W (Im-3m, #229), stretched along [100] with all other stress components relaxed to a constant 4 GPa hydrostatic pressure, stress and strain in excess of their hydrostatic values by r²SCAN => minimum W–W distance at maximum stress among atoms that are neighbors in the unstrained crystal 2.8 Å, length of the longest original W–W bond at the stress maximum 3.63 Å